First-principles data

[PBEsol] SiPH6F, isolated sheet: height between the outermost atoms = 3.306 Å, lattice constant a = 5.108 Å, mean distance from the Si site to its 3 nearest neighbours = 1.499 Å